Calculations on Zr9Si15Ge2C22 in Cm (dopants far apart) with PBEsol yield a shortest distance between the two Ge atoms of 9.031 Å.